Calculated properties

Task: estimate the r2SCAN result for SnMnF$_6$ (P$\bar{1}$, #2).
Answer: formation enthalpy -2.82 eV/atom